{"formula": "Ru₂Rh (0 0 1) surface", "sg": "C2/c, monoclinic", "case": "slab thickness = 6.4 Å", "xc": "PBE", "work function [eV]": 5.20}
{"formula": "TaW (0 1 0) surface", "sg": "Cmmm, orthorhombic", "case": "slab thickness = 11.4 Å", "xc": "PBE", "work function [eV]": 4.79}